Simulation summary

When a Sb dopant on a Se site (SbSe) (next to 2 Nb and 1 W) in NbW2MoSe8 in Pmm2, #25 (6.25% Sb) is calculated with PBE+D3(BJ) (remark: doubtful: the average over energy may be far from the value at the Fermi level itself, and can even change the other way), the DOS within ~0.4 eV of E_F is 0.294 states/eV per atom.
We ran DFT (LDA) on HfSeTe in P3m1, #156 and found that its DOS within ~0.4 eV of E_F is 0.221 states/eV per atom.
When CdO in Fm-3m is calculated with optB88-vdW (remark: doubtful), the DOS within ~0.4 eV of E_F is 0.044 states/eV per atom.
We ran DFT (r2SCAN) on Mn substituting for Ti in Sr2TiNbO6 in P4/mmm (1 in 4) and found that its DOS within ~0.4 eV of E_F is 0.180 states/eV per atom, its degree of spin polarisation around E_F is -1.21 %, its net spin magnetization integrated over the cell is 4.393 Bohr magnetons and its maximum spin magnetic moment on a single atom is 4.015 Bohr magnetons.
We ran SCAN on YBCO (YBa2Cu3O7) (remark: doubtful) and found that its DOS within ~0.4 eV of E_F is 0.270 states/eV per atom.
When CoNi3Si8 in Cmmm, #65 is calculated with revPBE, the DOS within ~0.4 eV of E_F is 0.205 states/eV per atom.
When Ag5Cu2Al5 in P3m1, #156 is calculated with DFT (r2SCAN), the DOS within ~0.4 eV of E_F is 0.329 states/eV per atom.
We ran DFT-PBEsol on Ta2W3Ge2Si8 in Fmm2, #42 and found that its DOS within ~0.4 eV of E_F is 0.255 states/eV per atom.
When a neutral C-on-Ge antisite defect (CGe) (site 3 of 7) in Ge7C in P3m1, #156 (32-atom cell) is calculated with TPSS, the DOS within ~0.4 eV of E_F is 0.140 states/eV per atom.
When TiW2NbSi4 in Pmm2, #25 is calculated with optB88-vdW, the DOS within ~0.4 eV of E_F is 0.495 states/eV per atom.
We ran DFT (LDA) on C substituting for N in rock-salt HfN in Fm-3m (1 in 27) and found that its DOS within ~0.4 eV of E_F is 0.260 states/eV per atom.
We ran revPBE+D3(BJ) on HgGeSb2 in R3m, #160 and found that its DOS within ~0.4 eV of E_F is 0.343 states/eV per atom.